Calculated properties

We ran r²SCAN+rVV10 on a shorted capacitor of polar (Pca21) Hf0.5Zr0.5O2 (001) between Ta-ended TaN(111) electrodes (8 cation planes thick, ordered alloy, rock-salt TaN strained to fit the film, abrupt single-domain model, polarization counted from cubic fluorite, with 1/2 O removed for each outermost cation at its top interface, polarized toward the top interface, at the interface that the polarization points toward) (remark: not checked against measurements; an electrode reconstructed; the film reconstructed here) and found that its areal density of Hf(film)–Ta(electrode) contacts is 13.9 per nm², its minimum Hf(film)–Ta(electrode) interatomic distance d_min is 2.89 Å and its average Hf–Ta contact length (Hf in the film, Ta in the electrode) is 3.20 Å.